Computed values

DFT (PBEsol) gives B₃NP₂(100) surface (Imm2, No. 44) (7.5 Å thick film) an EA of 4.80 eV. DFT-LDA gives a two-dimensional crystal of Fe₂SSe (P4mm, No. 99) (3-layer) (remark: doubtful) an electronic DOS in a window of about ±0.2 eV centered on the Fermi energy of 0.622 states/eV per atom. PET-OMat-S (machine-learned potential) gives a Ce substitutional on Al (CeAl) (site 2 of 3) in Al₂O₃ (aluminum(III) oxide) (R3̄, No. 148) (site fraction 1/16) a substitution energy of 1.32 eV. DFT (PBE) predicts that a neutral missing Al atom (VAl) (site 1 of 2) in Pd₃Li₃Al₂ (Pmm2, No. 25) (32-atom cell, chemical potentials of the pure elements) has an E_form of 1.31 eV. r2SCAN meta-GGA predicts that GaVC₂ (P3m1, No. 156) (remark: doubtful: it relaxed to a cell whose proportions differ from the given one's by over 8%) has an electronic DOS in a window of about ±0.4 eV centered on the Fermi energy of 0.280 states/eV per atom. DFT (PBE) predicts that a neutral missing S atom (VS) in a sheet of WS₂ (tungsten(IV) sulfide) (36-site supercell, μ_W at the W-rich limit) has an E_form of 1.58 eV. r2SCAN meta-GGA gives BeZn₂S₂Te (Imm2, No. 44) a unit-cell parameter a of 3.853 Å, a b lattice parameter of 3.890 Å, a lattice constant c of 16.42 Å, a mass per unit volume of 4.473 g/cm³, an avg. NN distance rNN of 2.313 Å and a separation of the closest pair of atoms of 2.214 Å. DFT (PBE) predicts that a F substitutional on O (FO) (site 4 of 5) in TiSiO₄ (titanium orthosilicate) (C2, No. 5) (4.17% F-doped) has a unit-cell parameter a of 5.675 Å, a b lattice parameter of 9.828 Å, a lattice constant c of 9.067 Å, a ⟨dNN⟩ (dopant site, 2-fold coordination) of 1.774 Å and a ΔV/V (per-atom volumes) of 1.247 %. DFT (PBEsol) predicts that a neutral missing Ir atom (VIr) in RhIrO₄ (Cmmm, No. 65) (24-atom cell, chemical potentials of the pure elements) has an E_form of 4.38 eV. DFT (PBEsol) gives a slab cut parallel to the (101̄0) plane of GeTe (germanium(II) telluride) (about 7 Å thick, with selenium in place of the outermost tellurium) a WF of 4.65 eV. MACE-MPA-0+D3(BJ) (machine-learned potential) predicts that a two-dimensional crystal of Hf₂ZrS₂Se₄ (Cm, No. 8) (1 monolayer) has an energy of cleavage of 0.43 J m-2. DFT (PBE) gives Sr3Nb2TiO9 (P-3m1) an electronic DOS in a window of about ±0.4 eV centered on the Fermi energy of 0.217 states/eV per atom. SevenNet-l3i5+D3(BJ) (machine-learned potential) gives Ti₂GeO₆ (C222, No. 21) a highest phonon frequency at q = 0 for the cell used in the calculation of 982.8 cm^-1. r2SCAN meta-GGA predicts that TiSn₂SiO₈ (P3m1, No. 156) (remark: doubtful: the cell and its end members may not have kept one structure) has an energy of mixing ΔE_mix (reference states: TiSi₃O₈ and TiSn₃O₈, both in space group P3m1) of 9.812 meV per atom. DFT (PBEsol) predicts that the (100) surface plane of ZnSnO₃ (zinc tin trioxide) (C2/m, No. 12) (19.0 Å thick film) (remark: doubtful: it includes the strain energy of another functional's geometry) has a specific surface energy of 0.81 J m-2. PET-MAD-S 1.6+D3(BJ) (machine-learned potential) gives Cd₂ZnTe₃(010) surface (Imm2, No. 44) (20.2 Å thick film) a specific surface energy of 0.41 J m-2.